Si_3≡Si• centre near the interface of SiO2 on Si0.75Ge0.25(001) strained to Si, 0.8 Å into the Si0.75Ge0.25 from interface 2, total charge 0, reaction: Si-H + NH3 → Si-NH2 + H2 by HSE06 (remark: one path at one site in one model; not checked against measurements) → energy of the initial state relative to the neutral passivated site alone and NH3 in the gas 0.82 eV, energy of the transition state relative to the neutral passivated site alone and NH3 in the gas 1.83 eV, energy of the final state relative to the neutral passivated site alone and NH3 in the gas 0.92 eV
a Ga dangling bond (backed by three N) near the interface of SiO2 on the polar faces of GaN, 0.7 Å into the GaN from interface 1, the Ga face, (0001), of GaN against SiO2, total charge 0, reaction: among the atoms of Ga-H + NH3, a step that breaks Ga-H and N-H and forms Ga-N and H-H by r2SCAN (remark: one path at one site in one model; not checked against measurements) → energy of the initial state relative to the neutral passivated site alone and NH3 in the gas -1.57 eV, energy of the final state relative to the neutral passivated site alone and NH3 in the gas -0.35 eV
a Si dangling bond (backed by three O) near the interface of SiO2 on Si(001) (model 3), 3.6 Å into the amorphous SiO2 from interface 2, total charge 0, reaction: Si-H + NH3 → Si-NH2 + H2 by RPBE (remark: one path at one site in one model; the reactants have a lower arrangement; not checked against measurements) → energy of the initial state relative to the neutral passivated site alone and NH3 in the gas 0.67 eV